Calculated properties

compound, symmetry, case, functional, remark, result
trigonal Ta3MnGa2C2, "P3m1, trigonal", "Zr-on-Ta substitution (ZrTa) (site 2 of 3), 1 in 12", HSE06 hybrid DFT, -, density of states within about 0.4 eV of the Fermi level 0.233 states/eV per atom; spin polarisation near the Fermi level 6.56 %; net spin moment of the cell 13.08 μB; largest spin moment on one atom 3.700 μB
hexagonal Ti4AuN3, "P63/mmc, hexagonal", -, r²SCAN+SOC, -, density of states within about 0.4 eV of the Fermi level 0.430 states/eV per atom
trigonal Mg3La3Ir2Au, "P31m, trigonal", "neutral Mg interstitial (Mg_{i}), 27-atom cell", vdW-DF3-opt2, -, density of states within about 0.4 eV of the Fermi level 0.624 states/eV per atom
monoclinic Ti2ZrMoSe7Te, "Pm, monoclinic", -, DFT-LDA, -, density of states within about 0.4 eV of the Fermi level 0.519 states/eV per atom
trigonal BaSi2, -, "Ca-on-Ba substitution (CaBa), 16.7% Ca", DFT (PBEsol), -, density of states within about 0.4 eV of the Fermi level 0.321 states/eV per atom
Ba2AgAuAs2, P-6m2, "neutral Ag vacancy, 24-atom cell", r²SCAN-L, -, density of states within about 0.4 eV of the Fermi level 0.221 states/eV per atom
cubic Pt3In8Ga, "Pm-3m, cubic", "neutral antisite Ga on the Pt sublattice (GaPt), 24-atom cell", r2SCAN meta-GGA, -, density of states within about 0.4 eV of the Fermi level 0.294 states/eV per atom
cubic MoPd12, "Im-3, cubic", "neutral Mo interstitial (Mo_{i}), 26-atom cell", DFT (PBEsol), -, density of states within about 0.4 eV of the Fermi level 0.993 states/eV per atom
rhombohedral HfZr3MoC5, "R3m, rhombohedral", "O-on-C substitution (OC) (site 3 of 5), 1 in 15", r2SCAN meta-GGA, -, density of states within about 0.4 eV of the Fermi level 0.239 states/eV per atom
Ba2TiNbO6, Fm-3m, "neutral Ti interstitial, 40-atom cell", DFT-LDA, -, density of states within about 0.4 eV of the Fermi level 0.249 states/eV per atom
tetragonal SrCu3O4, "P4/mmm, tetragonal", "neutral O monovacancy (VO), 32-atom cell", DFT (PBEsol), -, density of states within about 0.4 eV of the Fermi level 0.308 states/eV per atom; spin polarisation near the Fermi level 18.01 %; net spin moment of the cell 2.357 μB; largest spin moment on one atom 0.515 μB
monoclinic Sn6GeSi5, "Pm, monoclinic", "Al-on-Si substitution (AlSi) (site 3 of 5), 1 in 10", DFT-LDA, -, density of states within about 0.4 eV of the Fermi level 0.173 states/eV per atom
tetragonal UOTe, "P4/nmm, tetragonal", "Cl-on-O substitution (ClO), 1 in 8", r2SCAN meta-GGA, "doubtful: the cells may be in different spin or electronic states, so their differences needn't come from the stated change", density of states within about 0.4 eV of the Fermi level 0.535 states/eV per atom; spin polarisation near the Fermi level 94.15 %
tetragonal YbBi2O4Br, "P4/mmm, tetragonal", -, DFT (PBEsol), -, density of states within about 0.4 eV of the Fermi level 0.458 states/eV per atom
tetragonal Y2CrAgC, "P4/mmm, tetragonal", "Lu-on-Y substitution (LuY), 1 in 12", MS1, -, density of states within about 0.4 eV of the Fermi level 0.478 states/eV per atom; spin polarisation near the Fermi level -12.25 %; net spin moment of the cell 15.3 μB; largest spin moment on one atom 2.858 μB
tetragonal ScPdIn5, "P4/mmm, tetragonal", "Hf-on-Sc substitution (HfSc), 1 in 4", r²SCAN+SOC, -, density of states within about 0.4 eV of the Fermi level 0.381 states/eV per atom